Calculated properties

germanium-doped tetragonal-phase ZrO₂ (P42/nmc), doping level 6.25% of cation sites, clamped to the polar phase's (111) plane at +2% biaxial strain, in its own lowest orientation, one quasi-random Zr30Ge2O64 cell | r²SCAN+rVV10 (remark: this method missed its lab check; the polar phase is strongly distorted; the tetragonal cell is distorted, and is tetragonal only on average) | relative energy (polar Pca2_1 film = 0) -19.6 meV per formula unit
Al-doped Σ11(113)[11̄0] symmetric tilt grain boundary in bcc Mo, substituting for Mo, 3.04 solute atoms per nm² | r²SCAN + Landauer transport (remark: this method missed its lab check on pure metals' clean boundaries; may not be converged) | ΔRA relative to the clean boundary 0.237 fΩ m² | Sharvin-corrected specific resistance 1.09 fΩ m² | 1 − T̄ (T̄ = mean electron transmission probability) 57.2 % | G/A (Landauer) 0.5226 ×10¹⁵ S/m²